{"formula": "TaTiC2", "sg": "P4/mmm", "case": "(110) surface, 4.4 Å film", "xc": "PET-OMAD-S (machine-learned potential)", "surface energy per unit area [J/m²]": 1.96}
{"formula": "rhombohedral AuAg3", "sg": "R-3m", "case": "(11-20) surface plane, film thickness 8.8 Å", "xc": "EAM (force field)", "surface energy per unit area [J/m²]": 1.10}
{"formula": "VPtNi", "sg": "Imm2", "case": "(100) surface, 6.6 Å film", "xc": "MACE-MPA-0 (machine-learned potential)", "surface energy per unit area [J/m²]": 2.26}
{"formula": "rhombohedral AgAl", "sg": "R-3m", "case": "(11-20) surface plane, film thickness 10.4 Å", "xc": "EAM (force field)", "surface energy per unit area [J/m²]": 1.13}
{"formula": "monoclinic In2AlPAs2", "sg": "Cm", "case": "(010) surface plane, film thickness 4.1 Å", "xc": "PBE+D3(BJ)", "remark": "doubtful: it includes the strain energy of another functional's geometry", "surface energy per unit area [J/m²]": 0.68}
{"formula": "tetragonal dinickel boride", "sg": "I4/mcm", "case": "(101) surface plane, film thickness 6.5 Å", "xc": "DFT-PBE", "surface energy per unit area [J/m²]": 2.24}
{"formula": "trigonal HfZr2N3", "sg": "P-3m1", "case": "(10-10) surface plane, film thickness 8.3 Å", "xc": "WC", "remark": "doubtful: it includes the strain energy of another functional's geometry", "surface energy per unit area [J/m²]": 2.94}
{"formula": "hexagonal TiCrP", "sg": "P-62m", "case": "(10-10) surface plane, film thickness 11.1 Å", "xc": "DFT-r2SCAN", "remark": "doubtful: it includes the strain energy of another functional's geometry", "surface energy per unit area [J/m²]": 2.66}
{"formula": "rhombohedral GaBAsSb", "sg": "R3m", "case": "(11-20) surface plane, film thickness 7.7 Å", "xc": "DFT-PBEsol", "surface energy per unit area [J/m²]": 0.80}
{"formula": "RuRhCo2", "sg": "P4/mmm", "case": "(110) surface, 5.6 Å film", "xc": "MACE-MPA-0 (machine-learned potential)", "surface energy per unit area [J/m²]": 2.45}
{"formula": "monoclinic WMoSi4", "sg": "C2/m", "case": "(110) surface plane, film thickness 5.9 Å", "xc": "DFT-PBEsol", "surface energy per unit area [J/m²]": 2.52}
{"formula": "cuprite (copper(I) oxide)", "case": "(111) surface plane, film thickness 7.4 Å", "xc": "rigid-ion Morse (force field)", "surface energy per unit area [J/m²]": 0.73}